Calculated properties

When Li2CuBiS4 (Pc) is calculated with r2SCAN (remark: doubtful: the gap is so narrow that the bands may be inverted), the electron effective mass is 0.18 mₑ.